| formula | functional | remark | periphery-diffusion hopping rate per path along the foot of the step at 25 °C [s⁻¹] | periphery-diffusion hopping rate per path along the foot of the step at 100 °C [s⁻¹] | periphery-diffusion hopping rate per path along the foot of the step at 250 °C [s⁻¹] | periphery-diffusion hopping rate per path along the foot of the step at 400 °C [s⁻¹] |
|---|---|---|---|---|---|---|
| isolated Co adatom at the A step of stepped Rh(111) (square microfacet) | transition-state theory on RPBE with PBEsol's prefactor | the same calculation in r2SCAN+rVV10 missed its lab check on barriers | 340 | 39000 | 8.9e+06 | 1.8e+08 |
| single indium adatom at the B-type step edge, with its triangular microfacet, on copper (111) | transition-state theory on PBEsol with r2SCAN+rVV10's prefactor | the same calculation in r2SCAN+rVV10 missed its lab check on barriers | 1.2e+08 | 8.2e+08 | 7.3e+09 | 2.4e+10 |